Computed values

V impurity at the Sigma 11 (113) symmetric tilt boundary about [1-10] in fcc Cu, energetically preferred site, 0.85 nm² of boundary area per solute atom; r2SCAN; d_min(V-Cu) at the V solute 2.56 Å; QTAIM charge of the V solute 1.02 e; m_Hirshfeld of the V solute 2.17 Bohr magnetons; Voronoi volume V_V of solute V 12.7 Å³